Calculated properties

compound & space group & functional & result \\
\hline
NaSnF3 & R-3 & DFT-r2SCAN & net magnetization 0.00 μB/atom \\
monoclinic CuNbO$_3$ & C2/m & DFT-r2SCAN & ε$_{elec}$ from r2SCAN 5.78 \\
cubic Li$_3$P (trilithium phosphide) & Fm-3m & LAK & net magnetization 0.00 μB/atom \\
Sc3PbN & Pm-3m & DFT-PBE & mass density 6.53 g/cm3; energy relative to competing phases -27 meV/atom; crystal binding energy relative to isolated atoms 5.16 eV/atom; N(E$_F$) 0.68 per eV per atom \\
MnCl2 & P-1 & DFT-PBE & atomic volume 23.0 Å3/atom \\
orthorhombic La$_2$SnS$_5$ & Pbam & DFT-HSE06 & computed E$_g$ 0.61 eV \\
rhombohedral K$_2$Au$_3$ & R-3m & DFT-r2SCAN & net magnetization 0.00 μB/atom \\
monoclinic OsAsTe & P2$_1$/c & DD-r2SCANH with spin-orbit coupling & E$_g$^dir − E$_g$ (DD-r2SCANH) 0.22 eV \\